| Compound | Symmetry | Method | Result |
|---|---|---|---|
| rhombohedral K3Sc3USe8 | R-3m | r2SCAN+rVV10 | effective hole mass parallel to the ab plane 0.76 m₀; hole eff. mass (c direction) 29 m₀ |
| tetragonal RbLi2NbS4 | I-42m | r2SCAN+rVV10 | effective hole mass parallel to the ab plane 2.3 m₀; hole eff. mass (c direction) 1.6 m₀ |
| BaSrYWO6 | P2 | r2SCAN+U | mh* along b 1.8 m₀; hole effective mass along a direction 10° from [101] 5.7 m₀; hole effective mass along a direction 10° from [10−1] 16 m₀ |
| SrSiF6 | R-3 | r2SCAN meta-GGA | effective hole mass parallel to the ab plane 18 m₀; hole eff. mass (c direction) 9.5 m₀ |
| FrK2Yb(PO4)2 | P-3m1 | r2SCAN meta-GGA | effective hole mass parallel to the ab plane 9.9 m₀; hole eff. mass (c direction) 15 m₀ |
| trigonal Pb3P6O6N8 | P-3 | r2SCAN meta-GGA | effective hole mass parallel to the ab plane 0.91 m₀ |
| triclinic C11H11Br2NO5 | P-1 | r2SCAN+rVV10 | hole effective mass along a direction 5° from [1−11] 4.3 m₀; hole effective mass along a direction 27° from [11−1] 16 m₀ |
| triclinic C16H12N4O22Rb2U | P-1 | r2SCAN+U | hole effective mass along a direction 16° from [01−1] 5.5 m₀; hole effective mass along a direction 10° from [1−1−1] 21 m₀ |